{"formula": "an isolated pair of neutral As and Pd atoms", "case": "lowest electronic state found, positive if the Pd end is positive", "xc": "scalar-relativistic r2SCAN", "dipole moment (1.3 Å apart) [D]": 0.01, "dipole moment (1.4 Å apart) [D]": 0.45, "dipole moment (1.5 Å apart) [D]": 0.81, "dipole moment (1.6 Å apart) [D]": 0.42, "dipole moment (1.8 Å apart) [D]": 0.83, "dipole moment (2 Å apart) [D]": 1.94}
{"formula": "tantalum disilicide", "sg": "P6222", "case": "Mn in solid solution, rich conditions defined by equilibrium with the elemental solids or by vacancy formation energies falling to zero, other intermetallic or compound phases disregarded", "xc": "RPBE on r2SCAN geometries", "remark": "not checked against measurements", "equilibrium activation energy of diffusion as an interstitial, from its most stable site (Ta-rich) [eV]": 3.89, "equilibrium activation energy of diffusion as an interstitial, from its most stable site (Si-rich) [eV]": 4.23}
{"formula": "gaseous MnCl(CO)3", "case": "name: tricarbonylchloromanganese", "xc": "B2GP-PLYP-D3(BJ)//ωB97X-D3(BJ)", "electronic energy of the quintet relative to the singlet [eV]": 1.43, "electronic energy of the triplet relative to the singlet [eV]": 1.29}
{"formula": "Rh adatom on a free-standing 1H-MoS2 monolayer with two neighbouring V_S2 column vacancies, top and bottom S missing in each", "xc": "RPBE on r2SCAN+rVV10 geometries", "remark": "the same calculation in r2SCAN+rVV10 missed its lab check", "binding energy (at its deepest site, against the free atom, positive if bound) [eV]": 4.11, "energy relative to the free atom (at the transition state for passing through) [eV]": -2.23, "energy relative to an adatom on the pristine sheet (at its deepest site) [eV]": -1.76, "energy relative to an adatom on the pristine sheet (at the transition state for passing through) [eV]": 0.12}
{"formula": "Si(100)-(2×1), with one H on each dimer atom", "case": "etch step (*O)2(*SiH)SiF + HF(g) → (*O)(*SiH)SiF2 + *OH (HF breaking the Si-O back bond; O inserted in two of its back bonds), 1.18 nm² cell", "xc": "transition-state theory on r2SCAN+rVV10", "remark": "this method missed its lab check on barriers", "log10 of the rate of crossing the barrier in s⁻¹ (from the gas at 1 Torr, per free site, 25 °C)": -5.0, "log10 of the rate of crossing the barrier in s⁻¹ (from the gas at 1 Torr, per free site, 250 °C)": -1.8, "log10 of the rate of crossing the barrier in s⁻¹ (from the gas at 1 Torr, per free site, 600 °C)": 0.0, "log10 of the rate constant of crossing the barrier in s⁻¹ (from the adsorbed state, 25 °C)": -1.7, "log10 of the rate constant of crossing the barrier in s⁻¹ (from the adsorbed state, 250 °C)": 4.1, "log10 of the rate constant of crossing the barrier in s⁻¹ (from the adsorbed state, 600 °C)": 7.2}
{"formula": "OH-terminated a-MoO3 (4.1 OH/nm²) as a model for molybdenum native oxide", "case": "MoO2Br2 adsorbed, simulation cell cross-section 1.46 nm²", "xc": "transition-state theory on r2SCAN+rVV10", "remark": "not checked against measurements; one patch of a glass that a learned potential made", "Arrhenius activation energy of molecular desorption (250 °C) [eV]": 0.85, "log10 of the prefactor of molecular desorption in s⁻¹ (250 °C)": 17.7, "log10 of the rate constant of molecular desorption in s⁻¹ (150 °C)": 7.5, "log10 of the rate constant of molecular desorption in s⁻¹ (250 °C)": 9.5, "log10 of the rate constant of molecular desorption in s⁻¹ (350 °C)": 10.8, "log10 of the rate constant of molecular desorption in s⁻¹ (450 °C)": 11.7}
{"formula": "gaseous AlMeCl", "case": "name: chloro(methyl)aluminium", "xc": "r2SCAN-D4//ωB97X-D3(BJ)", "remark": "not checked against measurements", "vertical ionization energy [eV]": 7.92, "vertical electron affinity [eV]": 0.94, "adiabatic electron affinity [eV]": 1.32, "anion vertical detachment energy [eV]": 1.65}
{"formula": "the aqueous cleavage of the Ge-H bond of GeH(GeH3)2-H (a cluster model of germanium) by HF2⁻", "case": "no further explicit waters, etchant at 1 mol/L, direct path with no adduct", "xc": "ωB97M-V/SMD//B3LYP-D4", "remark": "this method missed its lab check; with so few waters the separated reactants lie too high, so the etchant seems too reactive", "electronic energy of the reactant complex relative to the separated reactants [kJ/mol]": -6.1, "electronic energy of the transition state relative to the separated reactants (Ge-F forms, Ge-H breaks and H transfer) [kJ/mol]": 93.4, "electronic energy of the product complex relative to the separated reactants [kJ/mol]": -2.8}